## NH₂NH(ads) on Ir(211) precovered with cyclopentadienyl (Cp) groups at 1.6 per nm², lateral cell area: 1.82 nm²
optB88-vdW//rev-vdW-DF2 results
remark: the same calculation in rev-vdW-DF2 missed its lab check on clean surfaces
E_f (vs. NH₃(g), H₂(g)): 0.33 eV

## CH₂CH₂OH(ads) on Ru(0001) at a preadsorbed p-cymene coverage of 0.6 nm⁻², 1.59 nm² cell, cymene: p-cymene
r²SCAN+rVV10//rev-vdW-DF2 results
remark: the same calculation in rev-vdW-DF2 missed its lab check on clean surfaces
E_form (ref. CH₄(g), H₂O(g), H₂(g)): 1.40 eV

## near-interface Si vacancy in Si₃N₄/Si(001), interface 1, 9.3 Å deep in Si, site with Si coordination number 4, μe at the VBM of Si, Si as the atomic reservoir
DFT-r2SCAN results
remark: one site in one model; not checked against measurements
defect formation energy in charge state +2: 4.09 eV
defect formation energy in charge state +1: 3.85 eV

## interstitial O near the interface of amorphous HfO2 on amorphous In2O3, 1.4 Å into the amorphous In2O3 from interface 1, bonded to 2 In + 1 O at charge +2, bonded to 4 In at charge -2, Fermi level at the VBM of amorphous In2O3, against O2 molecules
DFT-HSE06 results
remark: one site in one model; not converged with the cell's size; not checked against measurements
defect formation energy in charge state -1: 3.13 eV
defect formation energy in charge state -2: 4.27 eV

## Pt(CH3)3Cp adsorbed on Si-terminated PtSi(011) (axes b < a < c) precovered with 3.8 CH3 per nm², 1.58 nm² cell
r²SCAN+rVV10//rev-vdW-DF2 results
remark: the same calculation in rev-vdW-DF2 missed its lab check on clean surfaces
formation energy (against Pt(CH3)3Cp(g)): -1.93 eV

## Mo(PF₃)₃ on a tetragonal MoSi₂(110) surface terminated by both Mo and Si atoms
r²SCAN+rVV10//rev-vdW-DF2 results
remark: the same calculation in rev-vdW-DF2 missed its lab check; a ligand is bound by another atom than usual
formation energy relative to Mo(s), HF(g), PH₃(g) and H₂(g): -8.23 eV

## Hf_Al near the a-HfO₂/a-Al₂O₃ interface, 2.1 Å into the amorphous Al2O3 from interface 1, at a site bonded to 5 O, Fermi level at the VBM of amorphous HfO2, against hcp Hf and fcc Al
HISS results
remark: one site in one model; a hybrid's energy for a metal is a doubtful reference; not checked against measurements
defect formation energy in charge state +1: -5.06 eV
defect formation energy in charge state 0: 1.00 eV

## O-vacancy defect near the interface between GeO₂ and Ge(111), 4.7 Å into the amorphous GeO₂ from interface 1, site bonded to 2 Ge, EF at the VBM of Ge, vs. O₂ molecules
HISS results
remark: one site in one model; not checked against measurements
defect formation energy in charge state +2: 5.03 eV
defect formation energy in charge state +1: 4.89 eV
defect formation energy in charge state 0: 3.32 eV